sX-LDA run on Mg2ZnCd3Se4Te2 (P1) (remark: doubtful: it includes the strain energy of another functional's geometry) finished: mixing energy relative to MgZn2Se2Te and MgCd2Se2Te in the Cm structure = 1.429 meV atom⁻¹
vdW-DF-cx run on Mg2Zn3CdSe4Te2 (P1) (remark: doubtful: it includes the strain energy of another functional's geometry) finished: mixing energy relative to MgZn2Se2Te and MgCd2Se2Te in the Cm structure = 0.088 meV atom⁻¹